DFT results

G₀W₀@r²SCAN (with r²SCAN's spin-orbit coupling added) gives brownmillerite Sr2In2O5 (space group #46) a calculated smallest direct gap from G0W0 with spin-orbit coupling of 2.87 eV and a calculated Eg,dir − Eg (G0W0+SOC) of 0.00 eV.
G₀W₀@r²SCAN (with r²SCAN's spin-orbit coupling added) gives BaCaSi (space group #62) a calculated smallest direct gap from G0W0 with spin-orbit coupling of 0.73 eV and a calculated Eg,dir − Eg (G0W0+SOC) of 0.00 eV.
G₀W₀@r²SCAN (with r²SCAN's spin-orbit coupling added) gives Ba2ZnSb2 (space group #72) a calculated smallest direct gap from G0W0 with spin-orbit coupling of 1.01 eV and a calculated Eg,dir − Eg (G0W0+SOC) of 0.24 eV.
G₀W₀@r²SCAN (with r²SCAN's spin-orbit coupling added) gives n = 3 Ruddlesden–Popper Sr4Ti3O10 a calculated smallest direct gap from G0W0 with spin-orbit coupling of 4.11 eV and a calculated Eg,dir − Eg (G0W0+SOC) of 0.40 eV.
G₀W₀@r²SCAN (with r²SCAN's spin-orbit coupling added) predicts that Ga4SnSb2Te (space group #121) has a calculated smallest direct gap from G0W0 with spin-orbit coupling of 0.41 eV and a calculated Eg,dir − Eg (G0W0+SOC) of 0.00 eV.
G₀W₀@r²SCAN (with r²SCAN's spin-orbit coupling added) predicts that SbPO4 (space group #11) has a calculated smallest direct gap from G0W0 with spin-orbit coupling of 6.61 eV and a calculated Eg,dir − Eg (G0W0+SOC) of 0.35 eV.
G₀W₀@r²SCAN (with r²SCAN's spin-orbit coupling added) gives HgCd3Se4 (space group #215) a calculated smallest direct gap from G0W0 with spin-orbit coupling of 1.03 eV and a calculated Eg,dir − Eg (G0W0+SOC) of 0.00 eV.
G₀W₀@r²SCAN (with r²SCAN's spin-orbit coupling added) predicts that Ag2HgSiTe3Se (space group Cm) has a calculated smallest direct gap from G0W0 with spin-orbit coupling of 0.91 eV and a calculated Eg,dir − Eg (G0W0+SOC) of 0.00 eV.